Calculated properties

Formula & Symmetry & Case & Functional & Remark & Result \\
\hline
gas-phase reaction Si(allyl)F3 → SiF3 + allyl & - & - & a collision-limit estimate on r2SCAN-D4//PBE0-D3(BJ) & not checked against measurements & log10 of the upper limit to the high-pressure-limit rate constant (s⁻¹) at 200 °C -16.0; log10 of the upper limit to the high-pressure-limit rate constant (s⁻¹) at 300 °C -10.0; log10 of the upper limit to the high-pressure-limit rate constant (s⁻¹) at 400 °C -5.7 \\
wz-AlN:Be,Sn with 8.33% Be and 8.33% Sn as percentages of all cation sites & - & zero stress, one Al40Be4Sn4N48 special quasirandom structure (SQS), single-domain & r2SCAN+rVV10 & this method missed its lab check & d33 6.0 pm/V; d31 -2.4 pm/V; d15 -2.7 pm/V; clamped-film piezoelectric coefficient d33,f along c 4.52 pm/V \\
β-phase Si3N4(0001) covered by 6.0 OH and 6.0 NH per nm² & - & Mo(CO)6 adsorbed, simulation cell cross-section 1.50 nm² & ωB97M-V//r2SCAN+rVV10 & not checked against measurements; the slab has a lower form & molecular adsorption energy (negative if bound) -0.69 eV \\
bcc-Mo(110)/fcc-Al(111) heterostructure & - & listed from the bottom up, strained by up to 1.7%, each crystal's close-packed rows turned from the last one's by 12° & r2SCAN + Landauer transport & this method missed its lab check; an idealized interface & specific resistance (resistance × area) 1.26 fΩ m²; mean electron reflectance for upward incidence from the lower Mo 57.6 %; mean electron reflectance for downward incidence from the upper Al 64.9 %; area-normalised Landauer conductance, G/A 0.4877 ×10¹⁵ S/m² \\
wurtzite gallium(III) nitride & P63mc, hexagonal & As atom occupying a N lattice site, q = +1, S = 1/2, no electron-phonon scattering, defect density 1e20 cm⁻³, orientational average & PBEsol (partly with r2SCAN force constants) + T-matrix and Boltzmann transport & the same calculation in r2SCAN missed its lab check on dopants that give free carriers; the defect's scattering is probably a little low; leaves out scattering by the defect's spin or reorientation; rough, as its electronic state depends on the k-points; sensitive to a small gap between the defect's levels & lattice thermal conductivity at 300 K with defect scattering from force-constant changes only 102 W/m·K \\
CH adlayer on Si-terminated CoSi2(111) & - & cell cross-section 1.12 nm^2 & r2SCAN+rVV10//rev-vdW-DF2 & not checked against measurements & average formation energy per adsorbate with respect to CH4 and H2 gases, 0.9 adsorbates/nm² 1.89 eV \\
Cl-terminated Si0.5Ge0.5(100)-(2×1) surface with one Cl per dimer atom & - & etch step (*Ge)2GeCl2 + H(g) → (*Ge)GeHCl2 + *Ge• (H• breaking the Ge-Ge back bond; once the site has reacted with 1 Cl2), at a site where one Ge atom starts bonded to Cl at 2.14, Cl at 2.25, Ge at 2.43, Ge at 2.53 Å, 1.22 nm² cell & r2SCAN+rVV10 & this method missed its lab check on barriers; includes the strain of a crowded layer; no saddle was found; one random arrangement of the alloy; semilocal DFT tends to lower or remove radicals' barriers & activation barrier from the start of the path 0.00 eV \\
amorphous oxide of In and Ga in the atomic ratio 1:2 & - & O atom (bonded to 1 In and 2 Ga at 1.84 to 2.21 Å), melt-quench model no. 2, without defects & LAK on r2SCAN geometries & such values missed their lab check; a learned potential made the glass & C_Q(¹⁷O) -2.78 MHz \\
a-InGaZnO (In:Ga:Zn = 3:1:2) & - & Zn atom (bonded to 5 O; 3.76 Å from the defect) at an O vacancy holding one H (charge -1; as H on metal; the missing O was bonded to 2 In and 2 Zn; nearest metals In at 1.3 Å, In at 1.7 Å, In at 2.8 Å, Zn at 3.8 Å and Ga at 3.8 Å) & r²SCAN & such values missed their lab check; a learned potential made the glass; metals trap two of the electrons, and in HSE06 such forms are almost never as stable as charge +1 & ⁶⁷Zn C_Q 9.2 MHz; η_Q 0.67 \\
a Si dangling bond (backed by three Si) with added H near the interface of nitrided SiO2 on Si(001) & - & 1.4 Å into the Si from interface 1 & HSE06 & one site in one model; shallow levels aren't counted; a lower structure may be missing & stable charge state throughout the Si band gap 0.00 e \\
amorphous oxide of In and Zn in the atomic ratio 1:2 & - & O atom (neighbours Zn at 1.95 Å (which has 4 O), Zn at 2.03 Å (5 O), In at 2.11 Å (4 O), In at 2.23 Å (6 O); 3.04 Å from the defect) at an O vacancy (charge +1; the missing O was bonded to 2 In and 2 Zn; nearest metals In at 2.0 Å, Zn at 2.3 Å, Zn at 2.5 Å, In at 2.7 Å and Zn at 3.2 Å) & HSE06 on r2SCAN geometries & a learned potential made the glass; it may ionize in a larger cell; this form is never the stable one in HSE06 & s contribution to the local spin moment in the PAW sphere 0.007 electrons; spin-up minus spin-down p occupancy of the atom's PAW sphere 0.057 electrons \\
amorphous InGaZnO4 (cooled at 270 K/ps) & - & O atom (bonded to 3 In and 1 Zn; 3.82 Å from the defect) at interstitial H (charge +1; as a hydroxyl; nearest metals Ga at 2.4 Å, Zn at 2.5 Å, Zn at 2.6 Å, In at 2.9 Å and Zn at 2.9 Å) & r²SCAN & not checked against measurements; a learned potential made the glass; includes a lasting rearrangement of the glass; without the cell's charged background, about 0.2 eV higher per unit of positive charge; with the core hole its sign may differ & initial-state oxygen 1s core-electron binding energy minus its mean value in the film without defects 0.31 eV; O 1s BE shift (initial state only, same atom, defective minus pristine) 0.09 eV \\
decomposition of surface-bound SiH3Cl to surface-bound SiH3 and chlorine adatom on Cu(111) & - & - & RPBE//rev-vdW-DF2 & the reactant is unbound in this method, so this means little & forward activation barrier from the adsorbed reactant 0.45 eV \\
surface reaction CH2CH_ads → CH2_ads + CH_ads on C54 TiSi2(111), Si termination & - & - & optB88-vdW//rev-vdW-DF2 & the same calculation in rev-vdW-DF2 missed its lab check & forward activation barrier from the adsorbed reactant 1.06 eV \\
(0001)-oriented 4H-SiC with a single OH attached to every outermost silicon atom & - & surface O atom (bonded to H and Si, and to Hf of the adsorbate; donating an H bond to O; level with the adsorbate-free surface's top heavy atom; one of 2 alike) beside the adsorbed product of the step O-H* + Hf(NMe2)4 → O-Hf(NMe2)3* + HNMe2, areal coverage of 1.02 per square nanometer & HSE06 ΔSCF on r2SCAN+rVV10 geometries & its lab check passed, but had no case like this; an idealized termination; the product may have lower forms & O 1s XPS peak position on a binding-energy scale zeroed at the adsorbate-free surface's vacuum level and calibrated with one measured line 537.27 eV \\
epitaxial Au strained to the in-plane lattice of Nb(110) & - & - & r2SCAN+rVV10 & - & lower principal misfit strain (positive if stretched) (against its own fcc (111)) -7.3 %; higher principal misfit strain (positive if stretched) (against its own fcc (111)) 13.6 %; equi-biaxial in-plane strain referenced to volume-matched bcc (110) (positive = tensile) 1.2 % \\
GaAs & F-43m & recoiling As atom, bonded to 4 Ga, 144-atom cell at 0 K, kicked about 3° off [111], 68° from pointing at a bonded neighbour, on a line that passes 2.1 Å from the Ga atom 4.2 Å ahead, one trajectory after a recoil of 11.9 eV & r2SCAN molecular dynamics & - & recoil atom kinetic energy after 7.1 fs 11.29 eV; recoil atom kinetic energy after 9.18 fs 10.98 eV; recoil atom kinetic energy after 13.44 fs 10.34 eV; recoil atom kinetic energy after 17.84 fs 9.73 eV; recoil atom kinetic energy after 27.03 fs 8.59 eV; recoil atom kinetic energy after 39.6 fs 6.35 eV \\
scission of the Si-N bond of Si(NHSiH3)2F-NHSiH3 (a Si3N4 model cluster) by OH⁻ in aqueous solution & - & extra explicit waters: 3, etchant: 1 M, mechanism: associative & DLPNO-CCSD(T)/CBS//B3LYP-D4 plus ωB97M-V/SMD solvation & this method missed its lab check & Gibbs free energy of the reactant complex relative to the separated reactants at 25 °C 35.1 kJ mol⁻¹; ΔG‡(TS1) vs. separated reactants (Si–O formation + H transfer, 25 °C) 58.0 kJ mol⁻¹; Gibbs energy change from the separated reactants to the first intermediate (adduct) at 25 °C -14.3 kJ mol⁻¹; Gibbs free energy of the second intermediate (adduct) relative to the separated reactants at 25 °C 26.3 kJ mol⁻¹; G(TS3, Si-N breaking + H transfer) − G(separated reactants) at 25 °C 27.6 kJ mol⁻¹; Gibbs free energy of the product complex relative to the separated reactants at 25 °C -33.6 kJ mol⁻¹ \\
OH* → H* + O* on Mo(111) & - & - & harmonic transition-state theory on optB88-vdW//rev-vdW-DF2 & the same calculation in rev-vdW-DF2 missed its lab check on barriers & log10 of the forward rate constant in s⁻¹ at 200 °C 5.0; log10 of the forward rate constant in s⁻¹ at 300 °C 6.4; log10 of the forward rate constant in s⁻¹ at 400 °C 7.4; base-10 logarithm of the per-site reverse rate constant in s⁻¹ at 300 °C and unit coverages 0.4 \\
model structure 2 for Si3N4 capped with SiO2 & - & O atom (bonded to 3 Si at 1.80 to 1.86 Å; 1.8 Å from the defect's centre; 2.1 Å into the amorphous Si3N4 from the interface) at a Si dangling bond (backed by three N) (charge +1; 2.0 Å into the amorphous Si3N4 from the interface) in a stack & HSE06 ΔSCF & atoms' shifts narrowly missed their lab check; one small model of the interface & O 1s BE shift vs. the same atom without the defect 2.18 eV \\
Si(100)-(2×1), with one H on each dimer atom & - & reaction Si-H* + Mo(PhEt)2 → Si-Mo(PhEt)(PhEt·H)* (Mo(PhEt)2 = bis(ethylbenzene)molybdenum), 1.18 nm² cell & HSE06-D3(BJ)//r2SCAN+rVV10 & r2SCAN+rVV10 missed its lab check on barriers; a lower path may exist; a structure isn't fully relaxed; crowded by its periodic images; the saddle may be that of another motion & apparent activation energy relative to the separated reactants 0.62 eV \\
alpha-aluminium oxide & - & Os atom occupying an Al lattice site, net spin moment: 1 μB for charge -2, 0 μB for charge -3 & HISS & one charge is never the lowest (negative U); a lower electronic state was found; such values missed their lab check & vertical electron photoionization energy of the defect in charge state -3 4.44 eV; E_em^vert (h⁺ capture, initial q = -3) 5.00 eV \\
thiophene adsorbed on Ru(0001), with a quarter layer of O in hcp hollows (2×2) & - & intact molecule, surface coverage 0.99 nm^-2 & rev-vdW-DF2 & partly dissociated, with a bond stretched by over 18%; a bond of the surface opens & shortest S-Ru bond length between adsorbate and surface 2.34 Å \\
niobium disilicide & P6222, hexagonal & C atom occupying a Si lattice site & RPBE & not checked against measurements & formation energy above that of the most favorable C site, at the Nb-rich extreme where the formation energy of a native defect falls to zero 0.00 eV; formation energy above that of the most favorable C site, at the Si-rich extreme where the formation energy of a native defect falls to zero 1.90 eV; defect formation energy relative to the lowest-energy C site, with chemical potentials halfway between their extremes 0.44 eV \\
pseudomorphic Ir on Ag(100) & - & - & r2SCAN+rVV10 & - & ε = (a_∥ − a_0)/a_0, with a_0 from the film's own fcc (100) 6.3 % \\
Ir(CH2CHCH2)3* + O* → Ir(CH2CHCH2)2(CH2CHCH)* + OH* step on the (111) surface of Ir & - & - & RPBE//rev-vdW-DF2 & this method puts whole depositions too far uphill & ΔE_rxn (species adsorbed separately) -1.31 eV \\
P21/c Hf0.5Zr0.5O2 co-doped with 6.25% Nb on the cation sublattice and 3.12% N on the anion sublattice & - & zero stress, one Hf15Zr15Nb2O62N2 special quasirandom structure (SQS) & r2SCAN+rVV10 & - & average Z*_Born(Nb) 5.91 e; average Z*_Born(Hf) 5.24 e; average Z*_Born(Zr) 5.27 e; average Z*_Born(O) -2.63 e; average Z*_Born(N) -3.15 e \\
zircon-type hafnium orthosilicate & - & O vacancy defect neighboring interstitial H, charge +1, Cs symmetry, atom: the defect's H, with 1 Si and 1 Hf as neighbours & r²SCAN & the H fills the vacancy & largest wavenumber from the one-atom partial Hessian (rest of the lattice frozen) 2022 cm⁻¹; middle principal Einstein frequency of the atom with the rest of the lattice held fixed 962 cm⁻¹; ν̃_E (softest axis, all other atoms fixed) 753 cm⁻¹ \\
neutral V atom interacting with a neutral Co atom in vacuum & - & lowest electronic state found, head-on collision, vs. center-of-mass energy & scalar-relativistic ωB97M-V & not checked against measurements & r_min(E = 1 eV) 1.584 Å; r_min(E = 3 eV) 1.443 Å; r_min(E = 10 eV) 1.277 Å; r_min(E = 30 eV) 1.105 Å; r_min(E = 100 eV) 0.891 Å; r_min(E = 300 eV) 0.694 Å \\
a-InGaZnO (In:Ga:Zn = 5:1:3) & - & O atom (bonded to 2 In and 2 Zn; 3.88 Å from the defect) at interstitial H (charge +1; as a hydroxyl; nearest metals Zn at 2.4 Å, In at 2.7 Å, Ga at 2.8 Å, In at 2.8 Å and Zn at 3.0 Å) & HSE06 on r2SCAN geometries & such values missed their lab check; a learned potential made the glass & C_Q(¹⁷O) 2.25 MHz \\
P at the coincidence interface of Ir(111) with β-Si3N4(0001) & - & one solute atom per 1.60 nm², matched at 25:3 surface cells, rotated by 30°, Si3N4 strained by 3.2% and 3.2% & r²SCAN & not checked against measurements; an idealized interface, with no sites tried inside the Si3N4; includes a transfer of charge that parted faces wouldn't have & free-surface segregation energy of a substitutional solute in bulk iridium, segregated to the Si3N4 fracture surface (negative if bound) -1.21 eV \\
a stack of WS2, MoS2 and WS2 (bottom to top) in AbA BcB AbA stacking & - & sites lettered from the bottom, anions in capitals, strained to a common lattice & HSE06-D3(BJ) on r2SCAN+rVV10 geometries & not checked against measurements & Δφ (electrostatic potential in vacuum, above minus below) 0.0 mV; out-of-plane 2D polarisation (positive upwards) 0.000 pC/m \\